Simulation summary

B3LYP-D4/C-PCM with 12 explicit outer waters predicts that TeO2(C2H3O2)(OH)3²⁻ (aq) (octahedral, singlet, ligand bound by 1 carboxyl O; ligand, in any protonation state: acetate) has a mean coordination bond length ⟨Te–O(carboxyl)⟩ of 2.198 angstrom, an average tellurium–oxo bond length of 1.880 angstrom, an average Te–O distance to the hydroxo ligands of 2.002 angstrom, a number of solute–outer water hydrogen bonds with the solute as donor of 2 and a number of HOH···solute hydrogen bonds from the outer waters of 9.